First-principles data

DFT-PBE gives Al2 Cu1 Ru1 (space group Cmme) a density of states within about 0.2 eV of the Fermi level of 0.480 states/eV per atom.

DFT-PBEsol gives the neutral Pd vacancy (V_{Pd}) in Li1 Pd1 (space group P6̄m2) (36-atom simulation cell) a density of states within about 0.4 eV of the Fermi level of 0.326 states/eV per atom.

revPBE+D3(BJ) predicts that the (110) cubic aluminum phosphide surface (15.6 Å thick layer) (remark: doubtful: it includes the strain energy of another functional's geometry) has a surface energy of 1.27 J/m².

HSE06@PBE gives the (112̄0) ordered Cd₀.₅Zn₀.₅Se surface (space group P3m1) (8.3 Å thick layer) an ionization potential of 6.44 eV.

DFT-PBEsol predicts that Al1 Cu1 (space group P4/mmm) has a density of states within about 0.4 eV of the Fermi level of 0.303 states/eV per atom, a Drude plasma energy (mean over directions) of 8.046 eV, a Drude plasma energy (in the basal plane) of 7.468 eV, a Drude plasma energy (along c) of 9.093 eV, a resistivity times mean free path, ρλ (mean over directions) of 8.206 10⁻¹⁶ Ω m² and a resistivity times mean free path, ρλ (in the basal plane) of 9.430 10⁻¹⁶ Ω m².

DFT-PBEsol predicts that Li-site Mn (Mn_{Li}) (2-fold site) in α-lithium nitride (+1% (0001) epitaxial strain, dopant fraction 1/24) has a net spin moment of the cell of 4 μB and a largest spin moment on one atom of 3.496 μB.

LAK gives Ge-site Sb (Sb_{Ge}) in Ge1 O6 Si2 (space group C2) (1 of 4 replaced) (remark: doubtful: it includes the strain energy of another functional's geometry) a substitution energy of 2.36 eV.

DFT (r2SCAN) gives Nb1 O15 Ta5 (space group P1) a formation energy of -3.00 eV per atom.

DFT-PBEsol gives Hg1 Pb2 S4 Sn1 (space group P2/m) a mean distance from Pb to its 6 nearest neighbours of 2.928 Å and a mean distance from Hg to its 6 nearest neighbours of 2.805 Å.

hybrid DFT (HSE06) predicts that an isolated sheet of Cl2 I1 P1 Sc2 has a calculated widest gap near the Fermi level of 1.738 eV and a calculated gap between filled and empty levels of 1.738 eV.

HSE06@PBE predicts that the (001) surface of rock-salt ZnO (space group Fm-3m) (4.3 Å film) has an ionization potential of 6.61 eV. In the lab, ZnO (P63mc) shows an ionisation energy of 8 eV (approximate).

DFT-PBEsol gives Si-site Al (Al_{Si}) (site 2 of 2) in Hf1 O8 Si2 Zr1 (space group I4̄m2) (1 of 6 replaced) (remark: doubtful) a net spin moment of the cell of 0.483 μB and a largest spin moment on one atom of 0.043 μB.